DFT results

| crystal | space group | system | lab value | method | remark | result |
|---|---|---|---|---|---|---|
| AgGaSeTe(010) surface | Cm, no. 8 | film thickness 7.9 Å | - | DFT (PBEsol) | doubtful: the cells may differ in a second way, such as a distortion that only some of them made, so their differences needn't come from the stated change | density of states within about 0.2 eV of the Fermi level 0.186 states/eV per atom |
| CdSnP<sub>2</sub>(11-20) surface | R3m, no. 160 | film thickness 8.5 Å | CdSnP2 (chalcopyrite, I-42d): electron affinity = 4.41 eV | PBEsol+D3(BJ) | - | electron affinity 4.61 eV |
| Ga<sub>8</sub>TeSe<sub>7</sub> | P3m1, no. 156 | neutral gallium vacancy (VGa) (site 2 of 8), vs. pure elements, 48 atoms/cell | - | PBE+D3(BJ) | - | defect formation energy 2.48 eV |
| Ga<sub>4</sub>Al<sub>2</sub>N<sub>3</sub>As<sub>3</sub> | P3m1, no. 156 | indium on the gallium site (InGa) (site 3 of 4), 1/12 substitution | - | DFT (PBEsol) | - | density of states within about 0.4 eV of the Fermi level 0.101 states/eV per atom |